DFT results

We ran r2SCAN on Cd3Zn3O2Te4 in Cm, No. 8 and found that its mean distance d_avg of the 4 nearest atoms from the O site is 2.181 Å.